compound; functional; remark; binding energy of the free neutral atom to the sheet (positive if bound) [eV]
single W atom adsorbed on a free-standing 2H-WSe2 monolayer at +2% biaxial strain; HSE06; "the same atoms are lower as another defect; not checked against measurements"; 1.66
W adatom on free-standing monolayer 2H-MoS2; HSE06; "the same atoms are lower as another defect; not checked against measurements"; 1.63
Si adatom on free-standing monolayer 2H-MoSe2; r2SCAN+rVV10; "the same atoms are lower as another defect; not checked against measurements"; 1.35
copper interstitial embedded in the layer of an unsupported 2H-MoTe2 monolayer; r2SCAN+rVV10; not checked against measurements; 2.17
interstitial H inside the layer in free-standing monolayer 2H-WS2; HSE06; "the same atoms are lower as another defect; not checked against measurements"; 0.20
phosphorus adatom on free-standing monolayer hexagonal BN; rev-vdW-DF2; not checked against measurements; 0.15